reaction Mo((CH3)3CN)2(N(CH3)2)2* → Mo((CH3)3CN)2(N(CH3)2)* + N(CH3)2* on Mo/N-terminated β-Mo2N(001); rev-vdW-DF2 (remark: the program warned about an electronic state); transition-state Mo–N bond length for the bond being broken 3.65 Å; ν$_{imag}$ of the transition state (magnitude, slab frozen) 129 cm-1; total net Bader charge of the adsorbed species in the TS geometry -1.52 e; zero-point vibrational energy correction to the forward reaction barrier -0.08 eV